## Mn3AuN (Pm-3m)
GGA-PBEsol results
remark: not the ground state
lowest optical phonon frequency at Γ (imaginary shown as negative): 141.9 cm-1

## CdP2Si chalcopyrite, ε_biax = -1% in the (001) plane
GGA-PBEsol results
energy relative to the unstrained structure: 1.475 meV/atom
direction-averaged in-plane stress σ_ip (positive for tension): -1.072 GPa

## AlCo2Ni (P4/mmm, #123), under an applied pressure of 12 GPa
BEEF-vdW results
net magnetization: 0.70 Bohr magnetons per atom

## As4GaIn4N (Imm2, #44)
r²SCAN results
density of states within about 0.4 eV of the Fermi energy: 0.058 states/eV per atom
Γ-point frequency of the computational cell's topmost phonon branch: 493.9 cm-1

## Mg2AgZn2Hg (C2/m), +0.75% biaxial strain in the (001) plane
GGA-PBEsol results
volume per atom: 18.1 Å^3/atom

## AgCsLi2S4Sn2 (Cm, #8)
GGA-PBEsol results
bulk modulus B_0: 10 GPa

## Hf4InGaC2 (P-6m2)
GGA-PBEsol results
remark: without LO-TO splitting
maximum zone-center phonon frequency (no LO-TO splitting): 613 cm-1

## B2BaSe5Sr (P1, #1)
r²SCAN results
theoretical density: 3.868 g cm⁻³
mean nearest-neighbour (NN) spacing: 2.212 Å
unit-cell edge length a: 5.855 Å
b-axis lattice constant: 6.542 Å
lattice parameter c: 8.452 Å
average distance from the Se site to the atoms in its nearest-neighbour shell: 1.956 Å

## thortveitite (Sc2Si2O7) (C2/m), -1.2% biaxial strain in the (001) plane
r²SCAN results
energy relative to the unstrained structure: 2.645 meV/atom
direction-averaged in-plane stress σ_ip (positive for tension): -3.094 GPa

## Ge2HfO8Pb (P2/m, #10)
r²SCAN results
reciprocal of the direction-averaged inverse hole effective mass: 1.612 mₑ

## KSrP (F-43m)
DFT-LDA results
remark: without LO-TO splitting
maximum zone-center phonon frequency (no LO-TO splitting): 201 cm-1

## Mn2NiPt9 (P-3m1)
HSE results
remark: doubtful
volume per atom: 14.9 Å^3/atom